LuTaN₂O [P2₁/c] by DFT-PBEsol => average distance from the Lu site to its 7 nearest neighbors 2.405 Å